Simulation summary

| crystal | space group | functional | result |
|---|---|---|---|
| Sc₃SiN | #127 | DFT (LDA) | volume 15.5 Å3/atom |
| Cs₂NaNbSe₄ | #121 | HISS | calculated smallest direct gap 2.977 eV; hole effective mass (harmonic mean over directions) 1.294 m_e |
| Y₂CuIn | #225 | DFT-PBEsol | single-crystal elastic constant C44 38.14 GPa; Voigt-Reuss-Hill Poisson ratio ν_VRH 0.313; vL (polycrystal) 4.145 km s⁻¹; shear sound speed (polycrystalline) 2.162 km s⁻¹; Debye temperature from elastic wave velocities 252.2 K |
| NiPtAl₂ | #225 | PET-OMat-S (machine-learned potential) | volume 13.5 Å3/atom |